Simulation summary

compound, theory, remark, result
amorphous Co70B23C7, DFT (r2SCAN), a learned potential made the glass, mass density (ρ) 8.078 g cm⁻³; mean coordination 11.6; average bond length 2.346 angstrom; energy of formation 0.0784 eV per atom
"amorphous La2O3–TiO2–Nb2O5 (39.7 mol% La2O3, 41.3 mol% TiO2, 19 mol% Nb2O5)", DFT (r2SCAN), a learned potential made the glass, εs 24.2
amorphous Si0.91Al0.09O1.23N0.48, DFT (r2SCAN), a learned potential made the glass, εs 5.86
"amorphous SiO2–Al2O3–P2O5 (69.3 mol% SiO2, 22.2 mol% Al2O3, 8.5 mol% P2O5)", r2SCAN+rVV10, a learned potential made the glass, mass density (ρ) 2.468 g cm⁻³; Young's modulus E 74.7 GPa; ⟨CN_cation⟩ 4.05; average bond length 1.659 angstrom; energy of formation -2.93 eV per atom
amorphous Ge43Te25Se24Si8, r2SCAN+rVV10, a learned potential made the glass, mass density (ρ) 4.878 g cm⁻³; Young's modulus E 30.8 GPa; mean coordination 3.02; average bond length 2.553 angstrom; energy of formation -0.0360 eV per atom
amorphous Sb50Te35As15, r2SCAN with HSE06's shift, a learned potential made the glass, refractive index at 1550 nm 5.405
amorphous Si0.85B0.15O0.77N0.77, r2SCAN with HSE06's shift, a learned potential made the glass, theoretical Tauc-plot optical bandgap 4.78 eV; refractive index at 633 nm 1.760
"amorphous HfO2–Nb2O5–La2O3–BaO (60.8 mol% HfO2, 13.9 mol% Nb2O5, 12.7 mol% La2O3, 12.7 mol% BaO)", r2SCAN with HSE06's shift, a learned potential made the glass, theoretical Tauc-plot optical bandgap 4.81 eV; refractive index at 633 nm 2.048